HSE06 run on interstitial H near the amorphous-SiO2-on-amorphous-InGaZnO4 interface (model 2), 0.1 Å into the amorphous InGaZnO4 from interface 1, bonded to 1 O at charge +1, bonded to 1 In + 1 Zn at charge -1 (remark: one site in one model; one charge is only metastable; the glass itself may hold the carrier; this method missed its lab check) finished: ε(+1/-1) − E_VBM, a-InGaZnO4 = 3.26 eV, depth of the (+1/-1) defect level below the conduction band edge of amorphous InGaZnO4 = -0.64 eV, ε(+1/-1) − E_VBM, a-SiO2 = 4.73 eV, depth of the (+1/-1) defect level below the conduction band edge of amorphous SiO2 = 2.74 eV